Task: estimate the DFT-HSE06 result for Ag₃Cu₃O₂ (space group P1, triclinic).
Answer: mixing energy relative to Ag₃O and Cu₃O in the P3̄1m structure 20.58 meV/atom